First-principles data

rev-vdW-DF2 predicts that Sc$_{2}$AlIn$_{3}$N$_{6}$ in Cm (remark: doubtful: it includes the strain energy of another functional's geometry) has a formation energy referenced to the R3m phases of ScInN$_{2}$ and AlInN$_{2}$ of 0.944 meV per atom.